{"formula": "Si–Ge bond cleavage in SiH2(GeH3)-GeH3 (a cluster model of SiGe) by OH⁻ in aqueous solution", "case": "3 further explicit waters, etchant at 1 mol/L, associative path", "xc": "PBE0-D3(BJ)/SMD//B3LYP-D4", "remark": "this method missed its lab check", "free energy of the pre-reaction complex with respect to the isolated reactants at 25 °C [kJ mol⁻¹]": 29.3, "ΔG of TS1 for Si-O bond formation at 25 °C with respect to the separate reactants [kJ mol⁻¹]": 55.9, "free-energy difference at 25 °C (first intermediate, an adduct, minus separated reactants) [kJ mol⁻¹]": 28.8, "Gibbs free energy change at 25 °C from the separated reactants to the second intermediate, with the bond broken and a new group bonded to the central atom [kJ mol⁻¹]": 24.5, "relative Gibbs energy of the third transition state (hydrogen transfer, 25 °C, separated reactants = 0) [kJ mol⁻¹]": 27.3, "G(product complex) − G(separated reactants) at 25 °C [kJ mol⁻¹]": -42.7}
{"formula": "the aqueous cleavage of the Ge-Ge bond of Ge(GeH3)2(OH)-GeH3 (a cluster model of germanium) by HF", "case": "3 further explicit waters, etchant at 1 mol/L, direct path with no adduct", "xc": "ωB97M-V/SMD//B3LYP-D4", "remark": "this method missed its lab check", "free energy of the pre-reaction complex with respect to the isolated reactants at 25 °C [kJ mol⁻¹]": 15.9, "Gibbs energy of the first transition state relative to the separated reactants (Ge-F forms, Ge-Ge breaks and 2 H transfers, 25 °C) [kJ/mol]": 135.7, "Gibbs free energy of the intermediate (bond cleaved, new group on the central atom) relative to the separated reactants at 25 °C [kJ mol⁻¹]": 130.1, "G(product complex) − G(separated reactants) at 25 °C [kJ mol⁻¹]": 2.7}
{"formula": "OH⁻ attack on SiH(OH)2–OSiH3 (molecular model of HSQ) in water with cleavage of the Si–O bond", "case": "3 further explicit waters, etchant at 1 mol/L, associative path", "xc": "PBE0-D3(BJ)/SMD//B3LYP-D4", "remark": "this method missed its lab check", "free energy of the pre-reaction complex with respect to the isolated reactants at 25 °C [kJ mol⁻¹]": -17.7, "ΔG of TS1 for Si-O bond formation at 25 °C with respect to the separate reactants [kJ mol⁻¹]": 38.5, "ΔG of the adduct intermediate with respect to the separate reactants at 25 °C [kJ mol⁻¹]": 11.8, "ΔG‡(TS2) with respect to the separated reactants for Si–O bond scission at 25 °C [kJ mol⁻¹]": 20.8, "G(product complex) − G(separated reactants) at 25 °C [kJ mol⁻¹]": -18.2}
{"formula": "aqueous GeH(OH)2-SiH3 + HF reaction (Ge–Si cleavage, SiGe cluster model)", "case": "3 further explicit waters, etchant at 1 mol/L, associative path", "xc": "ωB97M-V/C-PCM//B3LYP-D4", "remark": "this method missed its lab check", "free energy of the pre-reaction complex with respect to the isolated reactants at 25 °C [kJ mol⁻¹]": 15.6, "free-energy difference at 25 °C (first intermediate, an adduct, minus separated reactants) [kJ mol⁻¹]": 59.8, "ΔG‡(TS2) with respect to the separated reactants for Ge–Si bond scission at 25 °C [kJ mol⁻¹]": 166.9, "Gibbs free energy change at 25 °C from the separated reactants to the second intermediate, with the bond broken and a new group bonded to the central atom [kJ mol⁻¹]": 163.2, "G(product complex) − G(separated reactants) at 25 °C [kJ mol⁻¹]": -17.0}
{"formula": "aqueous cleavage of the Si-N bond of Si(OSi(OH)3)(OH)2-NHSiH3 (a cluster model of nitride with silica on it) by H3PO4", "case": "3 further explicit waters, etchant at 1 mol/L, associative path", "xc": "LC-ωPBE-D3(BJ)/SMD//B3LYP-D4", "remark": "this method missed its lab check", "free energy of the pre-reaction complex with respect to the isolated reactants at 25 °C [kJ mol⁻¹]": 16.0, "ΔG of TS1 for Si-O bond formation at 25 °C with respect to the separate reactants [kJ mol⁻¹]": 28.6, "ΔG of the adduct intermediate with respect to the separate reactants at 25 °C [kJ mol⁻¹]": -5.2, "ΔG‡(TS2) with respect to the separated reactants for Si–N bond scission at 25 °C [kJ mol⁻¹]": 12.4, "G(product complex) − G(separated reactants) at 25 °C [kJ mol⁻¹]": -42.5}
{"formula": "wet-etch step in which HF and H3O⁺ in water jointly break the Ge-O bond of the GeO2 cluster model Ge(OH)F2-OGe(OH)3", "case": "3 further explicit waters, etchant at 1 mol/L, its parts already together, associative path", "xc": "ωB97M-V/SMD//B3LYP-D4", "remark": "this method missed its lab check", "free energy of the pre-reaction complex with respect to the isolated reactants at 25 °C [kJ mol⁻¹]": 27.9, "free-energy difference at 25 °C (first intermediate, an adduct, minus separated reactants) [kJ mol⁻¹]": -9.6, "Gibbs energy at 25 °C of the second transition state, where the germanium–oxygen bond forms, referenced to infinitely separated reactants [kJ mol⁻¹]": 11.4, "Gibbs free energy of the second intermediate (adduct) relative to the separated reactants at 25 °C [kJ mol⁻¹]": -13.7, "ΔG(separated reactants → adduct IM3) at 25 °C [kJ mol⁻¹]": -18.8, "G(TS4) − G(separated reactants) for Ge–O cleavage with H transfer at 25 °C [kJ mol⁻¹]": 12.2}
{"formula": "the aqueous oxidation of the Ga-Sb bond of Ga(OH)2(H2O)-SbH2 (a cluster model of GaSb) by H2O2", "case": "3 further explicit waters, etchant at 1 mol/L, multistep oxidation", "xc": "ωB97M-V/SMD//B3LYP-D4", "remark": "this method missed its lab check; includes the metal's uptake of water; the metal may hold too few waters", "free energy of the pre-reaction complex with respect to the isolated reactants at 25 °C [kJ mol⁻¹]": 1.4, "ΔG at 25 °C from the separated reactants to the first transition state (Ga–O bond formation with hydrogen transfer) [kJ mol⁻¹]": 64.0, "free energy at 25 °C of the intermediate with the bond unbroken and a new non-aqua ligand on the metal centre, relative to the isolated reactants [kJ mol⁻¹]": 2.6, "G(product complex) − G(separated reactants) at 25 °C [kJ mol⁻¹]": -345.6}
{"formula": "Ge–O bond cleavage in GeF3-OGe(OH)3 (a cluster model of GeO2) by HF2⁻ in aqueous solution", "case": "3 further explicit waters, etchant at 1 mol/L, associative path", "xc": "ωB97M-V/C-PCM//B3LYP-D4", "remark": "this method missed its lab check", "free energy of the pre-reaction complex with respect to the isolated reactants at 25 °C [kJ mol⁻¹]": 18.9, "free-energy difference at 25 °C (first intermediate, an adduct, minus separated reactants) [kJ mol⁻¹]": -62.4, "Gibbs energy at 25 °C of the second transition state, where the germanium–oxygen bond forms, referenced to infinitely separated reactants [kJ mol⁻¹]": -62.6, "Gibbs free energy of the second intermediate (adduct) relative to the separated reactants at 25 °C [kJ mol⁻¹]": -82.5, "Gibbs free energy of the third transition state (Ge–O cleavage with 3 H transfers) relative to the separated reactants at 25 °C [kJ mol⁻¹]": -56.4, "G(product complex) − G(separated reactants) at 25 °C [kJ mol⁻¹]": -100.6}
{"formula": "aqueous cleavage of the Si-Sb bond of SiH2(OH)-SbH2 (a cluster model of antimony-doped silicon) by HF2⁻", "case": "3 further explicit waters, etchant at 1 mol/L, associative path", "xc": "PBE0-D3(BJ)/SMD//B3LYP-D4", "remark": "this method missed its lab check", "free energy of the pre-reaction complex with respect to the isolated reactants at 25 °C [kJ mol⁻¹]": 15.2, "free-energy difference at 25 °C (first intermediate, an adduct, minus separated reactants) [kJ mol⁻¹]": 34.8, "Gibbs free energy change at 25 °C from the separated reactants to the second intermediate, with the bond broken and a new group bonded to the central atom [kJ mol⁻¹]": 18.4, "relative Gibbs energy of the third transition state (hydrogen transfer, 25 °C, separated reactants = 0) [kJ mol⁻¹]": 30.8, "G(product complex) − G(separated reactants) at 25 °C [kJ mol⁻¹]": -56.0}
{"formula": "H3O⁺-mediated Ga–P bond hydrolysis in Ga(OH)2(H2O)–PH2 (GaP cluster model) in aqueous solution", "case": "3 further explicit waters, etchant at 1 mol/L, hydrolysis", "xc": "r²SCAN-D4/SMD//B3LYP-D4", "remark": "this method missed its lab check; includes the metal's uptake of water; the metal may hold too few waters", "free energy of the pre-reaction complex with respect to the isolated reactants at 25 °C [kJ mol⁻¹]": -20.0, "free energy of TS1 (H transfer) relative to isolated reactants at 25 °C [kJ mol⁻¹]": 31.9, "free energy of the intermediate with respect to the isolated reactants at 25 °C (bond unbroken, no new group on the metal center except water) [kJ mol⁻¹]": -2.6, "G(product complex) − G(separated reactants) at 25 °C [kJ mol⁻¹]": -16.2}
{"formula": "the aqueous oxidation of the Si-Si bond of SiH2(OH)-SiH2CH3 (a cluster model of carbon-doped silicon) by HO2⁻", "case": "3 further explicit waters, etchant at 1 mol/L, multistep oxidation", "xc": "PBE0-D3(BJ)/SMD//B3LYP-D4", "remark": "this method missed its lab check", "free energy of the pre-reaction complex with respect to the isolated reactants at 25 °C [kJ mol⁻¹]": -12.1, "ΔG of TS1 for Si-O bond formation at 25 °C with respect to the separate reactants [kJ mol⁻¹]": 26.1, "ΔG of the adduct intermediate with respect to the separate reactants at 25 °C [kJ mol⁻¹]": 7.3, "free energy of the second transition state (Si–O bond forming, Si–Si and O–O bonds breaking, hydrogen transfer) with respect to the isolated reactants at 25 °C [kJ mol⁻¹]": 22.8, "G(product complex) − G(separated reactants) at 25 °C [kJ mol⁻¹]": -535.7}
{"formula": "the aqueous cleavage of the B-O bond of B(OH)2-OB(OH)2 (a cluster model of B2O3) by acid hydrolysis with H3O⁺", "case": "3 further explicit waters, etchant at 1 mol/L, associative path", "xc": "LC-ωPBE-D3(BJ)/SMD//B3LYP-D4", "remark": "this method missed its lab check; probably too high, as the hydronium must stay beside the bond", "free energy of the pre-reaction complex with respect to the isolated reactants at 25 °C [kJ mol⁻¹]": 30.3, "ΔG of TS1 for B-O bond formation at 25 °C with respect to the separate reactants [kJ mol⁻¹]": 66.8, "free-energy difference at 25 °C (first intermediate, an adduct, minus separated reactants) [kJ mol⁻¹]": 55.1, "ΔG of TS2 vs. separated reactants (H transfer, 25 °C) [kJ mol⁻¹]": 56.8, "Gibbs free energy of the second intermediate (adduct) relative to the separated reactants at 25 °C [kJ mol⁻¹]": 58.0, "Gibbs free energy of TS3 (B-O bond cleavage and H transfer) relative to the separated reactants at 25 °C [kJ mol⁻¹]": 65.2}
{"formula": "Si–N bond-breaking reaction of Si(NHSiH3)3-NH2 (a cluster representing silicon nitride) with HF and acetic acid in water", "case": "3 further explicit waters, etchant at 1 mol/L, its parts already together, associative path", "xc": "PBE0-D3(BJ)/SMD//B3LYP-D4", "remark": "this method missed its lab check", "free energy of the pre-reaction complex with respect to the isolated reactants at 25 °C [kJ mol⁻¹]": -17.5, "ΔG of TS1 for Si-F bond formation at 25 °C with respect to the separate reactants [kJ mol⁻¹]": 11.6, "ΔG of the adduct intermediate with respect to the separate reactants at 25 °C [kJ mol⁻¹]": -40.7, "ΔG‡(TS2) with respect to the separated reactants for Si–N bond scission at 25 °C [kJ mol⁻¹]": -10.4, "G(product complex) − G(separated reactants) at 25 °C [kJ mol⁻¹]": -70.2}
{"formula": "aqueous oxidation of the Si-Si bond of Si(SiH3)(CH3)(OH)-SiH3 (a cluster model of silicon with carbon) by H2O2", "case": "3 further explicit waters, etchant at 1 mol/L, multistep oxidation", "xc": "ωB97M-V/SMD//B3LYP-D4", "remark": "this method missed its lab check", "free energy of the pre-reaction complex with respect to the isolated reactants at 25 °C [kJ mol⁻¹]": 25.2, "Gibbs energy change at 25 °C on going from the separated reactants to transition state 1 (Si-O formation accompanied by 2 H transfers) [kJ mol⁻¹]": 104.1, "ΔG of the adduct intermediate with respect to the separate reactants at 25 °C [kJ mol⁻¹]": 99.0, "Gibbs free energy of TS2 (Si–O bond formation, Si–Si and O–O bond cleavage, 2 H transfers) relative to the separated reactants at 25 °C [kJ mol⁻¹]": 119.2, "G(product complex) − G(separated reactants) at 25 °C [kJ mol⁻¹]": -514.9}
{"formula": "aqueous cleavage of the Ti-N bond of Ti(NH2)3-NHTi(NH2)3 (a cluster model of a nitrogen-rich nitride of Ti) by HF with H3O⁺", "case": "3 further explicit waters, etchant at 1 mol/L, its parts already together, a path on which the metal first binds the new group", "xc": "ωB97M-V/C-PCM//B3LYP-D4", "remark": "this method missed its lab check; includes the metal's uptake of water; the metal may hold too few waters; forms with a further bridge, which can be much lower, were left out", "free energy of the pre-reaction complex with respect to the isolated reactants at 25 °C [kJ mol⁻¹]": -528.1, "ΔG of TS1 for Ti-F bond formation at 25 °C with respect to the separate reactants [kJ mol⁻¹]": -494.9, "free-energy difference at 25 °C (first intermediate, with the bond intact and a non-water entering group attached to the metal, minus separated reactants) [kJ mol⁻¹]": -576.1, "relative Gibbs energy of TS2 (2 H transfers, 25 °C, separated reactants = 0) [kJ mol⁻¹]": -459.7, "ΔG(IM2) relative to isolated reactants (bond unbroken, new metal-bound group other than H₂O, T = 25 °C) [kJ mol⁻¹]": -512.0, "G(product complex) − G(separated reactants) at 25 °C [kJ mol⁻¹]": -613.5}
{"formula": "the aqueous cleavage of the Si-N bond of Si(NH2)2F-NHSiH3 (a cluster model of silicon nitride) by H3PO4", "case": "6 further explicit waters, etchant at 1 mol/L, associative path", "xc": "ωB97M-V/SMD//B3LYP-D4", "remark": "this method missed its lab check", "free energy of the pre-reaction complex with respect to the isolated reactants at 25 °C [kJ mol⁻¹]": -1.4, "ΔG of TS1 for Si-O bond formation at 25 °C with respect to the separate reactants [kJ mol⁻¹]": -0.8, "free-energy difference at 25 °C (first intermediate, an adduct, minus separated reactants) [kJ mol⁻¹]": -48.5, "ΔG of TS2 vs. separated reactants (H transfer, 25 °C) [kJ mol⁻¹]": -38.0, "Gibbs free energy of the second intermediate (adduct) relative to the separated reactants at 25 °C [kJ mol⁻¹]": -73.6, "free energy of the Si–O bond-forming transition state TS3 relative to the isolated reactants at 25 °C [kJ mol⁻¹]": -41.9}
{"formula": "the aqueous cleavage of the Si-C bond of Si(OH)3-CH2OH (a cluster model of a low-k film, as made or after a plasma) by F⁻", "case": "3 further explicit waters, etchant at 1 mol/L, associative path", "xc": "ωB97M-V/C-PCM//B3LYP-D4", "remark": "this method missed its lab check", "free energy of the pre-reaction complex with respect to the isolated reactants at 25 °C [kJ mol⁻¹]": 3.8, "ΔG of TS1 for Si-F bond formation at 25 °C with respect to the separate reactants [kJ mol⁻¹]": 33.2, "ΔG of the adduct intermediate with respect to the separate reactants at 25 °C [kJ mol⁻¹]": 14.7, "ΔG(isolated reactants → transition state 2) for Si–C cleavage accompanied by H transfer at 25 °C [kJ mol⁻¹]": 127.2, "G(product complex) − G(separated reactants) at 25 °C [kJ mol⁻¹]": -95.6}
{"formula": "aqueous cleavage of the Si-O bond of Si(OSi(OH)3)F2-OSi(OH)3 (a cluster model of SiO2) by HF with H3O⁺", "case": "3 further explicit waters, etchant at 1 mol/L, its parts already together, associative path", "xc": "ωB97M-V/C-PCM//B3LYP-D4", "remark": "this method missed its lab check", "free energy of the pre-reaction complex with respect to the isolated reactants at 25 °C [kJ mol⁻¹]": 27.8, "ΔG at 25 °C from the separated reactants to the first transition state (Si–F bond formation with hydrogen transfer) [kJ mol⁻¹]": 53.8, "free-energy difference at 25 °C (first intermediate, an adduct, minus separated reactants) [kJ mol⁻¹]": 35.2, "Gibbs free energy of the second intermediate (adduct) relative to the separated reactants at 25 °C [kJ mol⁻¹]": 45.0, "G(product complex) − G(separated reactants) at 25 °C [kJ mol⁻¹]": 22.4}
{"formula": "the aqueous cleavage of the Si-O bond of Si(OSiH3)2(CH3)-OSiH3 (a cluster model of a low-k organosilicate) by F⁻", "case": "3 further explicit waters, etchant at 1 mol/L, associative path", "xc": "LC-ωPBE-D3(BJ)/SMD//B3LYP-D4", "remark": "this method missed its lab check", "free energy of the pre-reaction complex with respect to the isolated reactants at 25 °C [kJ mol⁻¹]": 49.0, "ΔG of TS1 for Si-F bond formation at 25 °C with respect to the separate reactants [kJ mol⁻¹]": 67.5, "ΔG of the adduct intermediate with respect to the separate reactants at 25 °C [kJ mol⁻¹]": 57.0, "ΔG‡(TS2) with respect to the separated reactants for Si–O bond scission at 25 °C [kJ mol⁻¹]": 90.9, "G(product complex) − G(separated reactants) at 25 °C [kJ mol⁻¹]": 69.6}
{"formula": "the aqueous cleavage of the Ge-Si bond of GeH(SiH3)F-SiH3 (a cluster model of SiGe) by water", "case": "3 further explicit waters, in pure water, associative path", "xc": "LC-ωPBE-D3(BJ)/SMD//B3LYP-D4", "remark": "this method missed its lab check", "free energy of the pre-reaction complex with respect to the isolated reactants at 25 °C [kJ mol⁻¹]": 18.7, "free-energy difference at 25 °C (first intermediate, an adduct, minus separated reactants) [kJ mol⁻¹]": 14.5, "Gibbs free energy of TS2 (Ge–Si bond cleavage with H transfer) relative to the separated reactants at 25 °C [kJ mol⁻¹]": 169.2, "Gibbs free energy change at 25 °C from the separated reactants to the second intermediate, with the bond broken and a new group bonded to the central atom [kJ mol⁻¹]": 169.7, "G(TS3, 2 H transfers) − ΣG(isolated reactants) at 25 °C [kJ mol⁻¹]": 165.4, "G(product complex) − G(separated reactants) at 25 °C [kJ mol⁻¹]": -0.5}
{"formula": "Si-Si bond cleavage in Si(OH)2F-SiH3 (a cluster model of silicon) by F⁻ in aqueous solution", "case": "3 further explicit waters, etchant at 1 mol/L, associative path", "xc": "ωB97M-V/C-PCM//B3LYP-D4", "remark": "this method missed its lab check", "free energy of the pre-reaction complex with respect to the isolated reactants at 25 °C [kJ mol⁻¹]": 6.8, "ΔG of TS1 for Si-F bond formation at 25 °C with respect to the separate reactants [kJ mol⁻¹]": 14.5, "free-energy difference at 25 °C (first intermediate, an adduct, minus separated reactants) [kJ mol⁻¹]": -7.4, "ΔG(TS2, Si–Si cleavage) vs. separated reactants at 25 °C [kJ mol⁻¹]": 38.1, "Gibbs free energy change at 25 °C from the separated reactants to the second intermediate, with the bond broken and a new group bonded to the central atom [kJ mol⁻¹]": 18.8, "G(product complex) − G(separated reactants) at 25 °C [kJ mol⁻¹]": -118.2}
{"formula": "aqueous cleavage of the Si-O bond of Si(CH2SiH3)(OH)2-OSiH3 (a cluster model of a low-k film or a silane's monolayer) by F⁻", "case": "3 further explicit waters, etchant at 1 mol/L, associative path", "xc": "PBE0-D3(BJ)/SMD//B3LYP-D4", "remark": "this method missed its lab check", "free energy of the pre-reaction complex with respect to the isolated reactants at 25 °C [kJ mol⁻¹]": 15.2, "ΔG of TS1 for Si-F bond formation at 25 °C with respect to the separate reactants [kJ mol⁻¹]": 51.4, "ΔG of the adduct intermediate with respect to the separate reactants at 25 °C [kJ mol⁻¹]": 44.9, "ΔG‡(TS2) with respect to the separated reactants for Si–O bond scission at 25 °C [kJ mol⁻¹]": 68.7, "G(product complex) − G(separated reactants) at 25 °C [kJ mol⁻¹]": 30.8}
{"formula": "the aqueous cleavage of the Ga-As bond of Ga(OH)2(H2O)-AsH2 (a cluster model of GaAs) by water", "case": "4 further explicit waters, in pure water, hydrolysis", "xc": "r²SCAN-D4/SMD//B3LYP-D4", "remark": "this method missed its lab check; includes the metal's uptake of water; the metal may hold too few waters", "free energy of the pre-reaction complex with respect to the isolated reactants at 25 °C [kJ mol⁻¹]": -18.3, "free energy of TS1 (H transfer) relative to isolated reactants at 25 °C [kJ mol⁻¹]": 51.0, "free energy of the intermediate with respect to the isolated reactants at 25 °C (bond unbroken, no new group on the metal center except water) [kJ mol⁻¹]": 25.3, "G(product complex) − G(separated reactants) at 25 °C [kJ mol⁻¹]": -2.4}
{"formula": "H3O⁺-mediated Sn–O bond hydrolysis in Sn(OH)3–OSn(OH)3 (SnO2 cluster model) in aqueous solution", "case": "2 further explicit waters, etchant at 1 mol/L, hydrolysis", "xc": "ωB97M-V/C-PCM//B3LYP-D4", "remark": "this method missed its lab check; includes the metal's uptake of water; the metal may hold too few waters; forms with a further bridge, which can be much lower, were left out", "free energy of the pre-reaction complex with respect to the isolated reactants at 25 °C [kJ mol⁻¹]": -91.3, "transition-state Gibbs energy with respect to the separated reactants (Sn–O scission, 25 °C) [kJ mol⁻¹]": -28.3, "G(product complex) − G(separated reactants) at 25 °C [kJ mol⁻¹]": -28.9}
{"formula": "Si-Si bond cleavage in Si(SiH3)2(OH)-SiH3 (a cluster model of silicon) by F⁻ in aqueous solution", "case": "4 further explicit waters, etchant at 1 mol/L, associative path", "xc": "LC-ωPBE-D3(BJ)/SMD//B3LYP-D4", "remark": "this method missed its lab check", "free energy of the pre-reaction complex with respect to the isolated reactants at 25 °C [kJ mol⁻¹]": 20.4, "ΔG of TS1 for Si-F bond formation at 25 °C with respect to the separate reactants [kJ mol⁻¹]": 55.9, "ΔG of the adduct intermediate with respect to the separate reactants at 25 °C [kJ mol⁻¹]": 25.8, "ΔG(TS2) vs. separated reactants (Si-Si breaks, H transfer, 25 °C) [kJ mol⁻¹]": 88.1, "G(product complex) − G(separated reactants) at 25 °C [kJ mol⁻¹]": -46.0}
{"formula": "Si–Ge oxidation reaction between HO2⁻ and the Si(GeH3)(OH)2–GeH3 molecular cluster model of SiGe in aqueous solution", "case": "3 further explicit waters, etchant at 1 mol/L, multistep oxidation", "xc": "PBE0-D3(BJ)/SMD//B3LYP-D4", "remark": "this method missed its lab check", "free energy of the pre-reaction complex with respect to the isolated reactants at 25 °C [kJ mol⁻¹]": -22.5, "ΔG of TS1 for Si-O bond formation at 25 °C with respect to the separate reactants [kJ mol⁻¹]": 21.9, "ΔG of the adduct intermediate with respect to the separate reactants at 25 °C [kJ mol⁻¹]": -1.9, "Gibbs energy at 25 °C of the 2nd TS (forming bond Ge–O, breaking bonds Si–Ge and O–O, one hydrogen transfer) minus that of the separated reactants [kJ mol⁻¹]": 3.5, "G(product complex) − G(separated reactants) at 25 °C [kJ mol⁻¹]": -458.8}
{"formula": "aqueous cleavage of the Sn-O bond of Sn(OH)3-OGa(OH)2(H2O) (a cluster model of an oxide of In, Ga, Zn or Sn, such as IGZO or ITO) by oxalic acid", "case": "3 further explicit waters, etchant at 1 mol/L, a path on which the metal first binds the new group", "xc": "ωB97M-V/C-PCM//B3LYP-D4", "remark": "this method missed its lab check; includes the metal's uptake of water; the metal may hold too few waters; forms with a further bridge, which can be much lower, were left out", "free energy of the pre-reaction complex with respect to the isolated reactants at 25 °C [kJ mol⁻¹]": -36.5, "ΔG of TS1 for Sn-O bond formation at 25 °C with respect to the separate reactants [kJ mol⁻¹]": -36.0, "free-energy difference at 25 °C (first intermediate, with the bond intact and a non-water entering group attached to the metal, minus separated reactants) [kJ mol⁻¹]": -78.1, "Gibbs energy at 25 °C of the second transition state, where the tin–oxygen bond forms, referenced to infinitely separated reactants [kJ mol⁻¹]": -14.8, "ΔG(IM2) relative to isolated reactants (bond unbroken, new metal-bound group other than H₂O, T = 25 °C) [kJ mol⁻¹]": -122.7, "Gibbs free energy change from the isolated reactants to transition state 3 (tin–oxygen bond scission) at 25 °C [kJ mol⁻¹]": -66.0}
{"formula": "aqueous cleavage of the Sn-O bond of Sn(OH)3-OZn(OH)(H2O)2 (a cluster model of an oxide of In, Ga, Zn or Sn, such as IGZO or ITO) by H3PO4", "case": "3 further explicit waters, etchant at 1 mol/L, a path on which the metal first binds the new group", "xc": "ωB97M-V/C-PCM//B3LYP-D4", "remark": "this method missed its lab check; includes the metal's uptake of water; the metal may hold too few waters; forms with a further bridge, which can be much lower, were left out", "free energy of the pre-reaction complex with respect to the isolated reactants at 25 °C [kJ mol⁻¹]": -111.3, "free-energy difference at 25 °C (first intermediate, with the bond intact and a non-water entering group attached to the metal, minus separated reactants) [kJ mol⁻¹]": -144.4, "ΔG(IM2) relative to isolated reactants (bond unbroken, new metal-bound group other than H₂O, T = 25 °C) [kJ mol⁻¹]": -102.1, "Gibbs free energy change from the isolated reactants to transition state 3 (tin–oxygen bond scission) at 25 °C [kJ mol⁻¹]": -96.0, "G(product complex) − G(separated reactants) at 25 °C [kJ mol⁻¹]": -88.1}
{"formula": "Si–O bond cleavage by aqueous HF2⁻ in the low-k organosilicate cluster model Si(CH3)3-OSiH3", "case": "3 further explicit waters, etchant at 1 mol/L, associative path", "xc": "ωB97M-V/C-PCM//B3LYP-D4", "remark": "this method missed its lab check", "free energy of the pre-reaction complex with respect to the isolated reactants at 25 °C [kJ mol⁻¹]": 38.8, "ΔG of TS1 for Si-F bond formation at 25 °C with respect to the separate reactants [kJ mol⁻¹]": 92.9, "ΔG of the adduct intermediate with respect to the separate reactants at 25 °C [kJ mol⁻¹]": 82.5, "G(product complex) − G(separated reactants) at 25 °C [kJ mol⁻¹]": 41.9}
{"formula": "oxidation of the Si–Si bond in the silicon cluster model Si(OH)3-SiH3 by HO2⁻ in aqueous solution", "case": "4 further explicit waters, etchant at 1 mol/L, multistep oxidation", "xc": "ωB97M-V/SMD//B3LYP-D4", "remark": "this method missed its lab check", "free energy of the pre-reaction complex with respect to the isolated reactants at 25 °C [kJ mol⁻¹]": -15.8, "ΔG of TS1 for Si-O bond formation at 25 °C with respect to the separate reactants [kJ mol⁻¹]": 21.8, "ΔG of the adduct intermediate with respect to the separate reactants at 25 °C [kJ mol⁻¹]": -4.5, "free energy of the second transition state (Si–O bond forming, Si–Si and O–O bonds breaking, hydrogen transfer) with respect to the isolated reactants at 25 °C [kJ mol⁻¹]": 26.2, "G(product complex) − G(separated reactants) at 25 °C [kJ mol⁻¹]": -567.3}
{"formula": "aqueous cleavage of the Si-H bond of Si-H at a corner of a ten-atom cage cut from silicon and capped with H, as on a (111) face (a cluster model of silicon) by OH⁻", "case": "3 further explicit waters, etchant at 1 mol/L, associative path", "xc": "ωB97M-V/SMD//B3LYP-D4", "remark": "this method missed its lab check", "free energy of the pre-reaction complex with respect to the isolated reactants at 25 °C [kJ mol⁻¹]": 29.8, "ΔG of TS1 for Si-O bond formation at 25 °C with respect to the separate reactants [kJ mol⁻¹]": 60.0, "ΔG of the adduct intermediate with respect to the separate reactants at 25 °C [kJ mol⁻¹]": 27.6, "free energy of the second transition state (Si–H bond breaking with 2 hydrogen transfers) with respect to the isolated reactants at 25 °C [kJ mol⁻¹]": 98.5, "G(product complex) − G(separated reactants) at 25 °C [kJ mol⁻¹]": -56.7}
{"formula": "the aqueous cleavage of the Si-N bond of Si(OH)3-NHSi(CH3)3 (a cluster model of SiCN) by acid hydrolysis with H3O⁺", "case": "3 further explicit waters, etchant at 1 mol/L, associative path", "xc": "ωB97M-V/C-PCM//B3LYP-D4", "remark": "this method missed its lab check", "free energy of the pre-reaction complex with respect to the isolated reactants at 25 °C [kJ mol⁻¹]": 1.2, "ΔG of the adduct intermediate with respect to the separate reactants at 25 °C [kJ mol⁻¹]": 9.6, "free energy at 25 °C of the transition state TS2 for Si–N cleavage with 2-fold H transfer relative to the reactants at infinite separation [kJ mol⁻¹]": 42.4, "G(product complex) − G(separated reactants) at 25 °C [kJ mol⁻¹]": -64.6}